First-principles data

rhombohedral Mn₂CoGa in R3̄m, #166, double counting: fixed, kelvin: 600
functional: PBEsol+DMFT at 600 K with a fixed double counting
share of the density of states projected onto magnetic ions at the poorer gap edge in dynamical mean-field theory (0 if there is no gap or a wide band sets it): 0.0 %

Sc2RhIn8 in P4/mmm
functional: r²SCAN
bulk modulus B0: 75 GPa

tetragonal Na₂MgC₄ in P4₂/nmc, #137
functional: PBEsol
D_calc: 1.62 g/cc

trigonal Ra₂SrI₆ in P3̄m1, #164
functional: r2SCAN+rVV10
D_calc: 5.09 g/cc
ΔE vs. competing phases: 49 meV atom⁻¹
cohesive energy: 3.54 eV/atom

LiMnGeF7 in C2
functional: r2SCAN+rVV10
D_calc: 3.95 g/cc
ΔE vs. competing phases: 31 meV atom⁻¹
cohesive energy: 4.42 eV/atom

hexagonal dicobalt arsenide in P6̄2m, #189
functional: r²SCAN
formation enthalpy: 0.01 eV/atom
measured: Co2As (phase not stated): formation enthalpy = -39.7 kJ/mol (298.15 K)

rhombohedral NiTcF₆ in R3̄, #148
functional: r2SCAN+U
ΔE vs. competing phases: -69 meV atom⁻¹

Li5V3Te7O30 in P1
functional: r2SCAN+U
D_calc: 4.63 g/cc
ΔE vs. competing phases: 24 meV atom⁻¹

Cs2CuSb in Cmcm, start: r²SCAN
functional: GW (G0W0@r2SCAN)
theoretical VBM–CBM gap: 2.00 eV

Ca3Mn5O12 in R3
functional: r²SCAN
volume per atom: 10.1 Å3/atom

tetragonal K₂NaCuO₂ in P4₂/mnm, #136
functional: PBE
net magnetization: 0.00 μB/atom

orthorhombic AlRhSe₃ in Pna2₁, #33
functional: r²SCAN
bulk modulus B0: 104 GPa

tetragonal Li₃Sr₅Ag in I4mm, #107
functional: PBE
volume per atom: 37.7 Å3/atom

ilmenite-type NiMnO₃
functional: PBE+U
net magnetization: 0.20 μB/atom
measured: saturation moment per atom = 0.088 μB (298 K, room temperature, not ground state)

orthorhombic K₃Ra₂BaSb₃ in Imm2, #44
functional: r²SCAN
volume per atom: 48.5 Å3/atom

LiTlSe2 in I-42d
functional: PBE
volume per atom: 28.2 Å3/atom